* RhPdSn6 (C2/m): r²SCAN real dielectric function ε1(633 nm) -12, optical dielectric constant (imaginary part, 633 nm) 26
* NiHf2N2 (I4/mmm): r²SCAN real dielectric function ε1(633 nm) 2.8, optical dielectric constant (imaginary part, 633 nm) 8.1